{"compound": "monoclinic hafnium oxide", "system": "point defect Ta_Hf, spin-polarized, total moment 0 μB at charge state +1 and 1 μB at charge state 0", "method": "DFT-HSE06", "remark": "such energies were too low in their lab check", "photon energy of vertical emission on electron capture at charge +1, if radiative [eV]": 0.30, "vertical absorption energy for exciting an electron from the defect at charge 0 to the conduction band [eV]": 2.03}